r2SCAN run on Rb3Br2Cl (Cmcm), on the lattice of Cs3Br2Cl finished: lowest optical phonon at the zone centre (negative if imaginary) = 15.23 cm⁻¹, mean electronic relative permittivity = 2.187, long-wavelength refractive index (mean over directions) = 1.479
r2SCAN run on Ga2Al2P3Sb (R3m) finished: lowest optical phonon at the zone centre (negative if imaginary) = 51.52 cm⁻¹
PBEsol run on CdHg2Zn2S5 (R3m) finished: lowest optical phonon at the zone centre (negative if imaginary) = 20.74 cm⁻¹
r2SCAN run on Cd3HgSe3Te (P3m1) finished: lowest optical phonon at the zone centre (negative if imaginary) = 19.59 cm⁻¹, mean lattice thermal conductivity at 300 K = 1.346 W/(m K), lattice thermal conductivity across the c axis at 300 K = 1.509 W/(m K), mean lattice thermal conductivity at 300 K with a single isotope of each element = 1.356 W/(m K)
HISS run on B2 iron monosilicide, +2% biaxial strain in the (001) plane finished: lowest optical phonon at the zone centre (negative if imaginary) = 312.6 cm⁻¹
PBEsol run on SrAuZnGa2 (I-4m2) finished: lowest optical phonon at the zone centre (negative if imaginary) = 34.38 cm⁻¹
PBEsol run on Ag7Cu (Fm-3m) finished: lowest optical phonon at the zone centre (negative if imaginary) = 58.96 cm⁻¹, electron-phonon coupling constant λ = 0.146, electrons' mean free path at 300 K = 40.82 nm
PBEsol run on HfSn3S7Se (R3m) finished: lowest optical phonon at the zone centre (negative if imaginary) = 32.13 cm⁻¹